At the harmonic transition-state theory on optB88-vdW//rev-vdW-DF2 level, cyclo[C(CHCH₃)CHCHCHCHCH](ads) + O(ads) → cyclo[C(CHCH₂)CHCHCHCHCH](ads) + OH(ads) on Mo(111) (remark: the same calculation in rev-vdW-DF2 missed its lab check on barriers) shows a log10 of the forward rate constant in s⁻¹ (200 °C, per site at unit coverages) of 6.0, a log10 of the forward rate constant in s⁻¹ (300 °C, per site at unit coverages) of 7.3, a log10 of the forward rate constant in s⁻¹ (400 °C, per site at unit coverages) of 8.2 and a log10 of the backward rate constant in s⁻¹ (300 °C, per site at unit coverages) of 9.0.

According to harmonic transition-state theory on RPBE//rev-vdW-DF2, the reaction Ru(C6H6)* + O* → Ru* + cyclo[CH(O)CHCHCHCHCH]* on Ru(10-11) (remark: the saddle is only one stage's, and another may be higher; DFT didn't follow the whole path) has a log10 of the forward rate constant in s⁻¹ (200 °C, per site at unit coverages) of -9.3, a log10 of the forward rate constant in s⁻¹ (300 °C, per site at unit coverages) of -5.3, a log10 of the forward rate constant in s⁻¹ (400 °C, per site at unit coverages) of -2.5 and a log10 of the backward rate constant in s⁻¹ (300 °C, per site at unit coverages) of 1.8.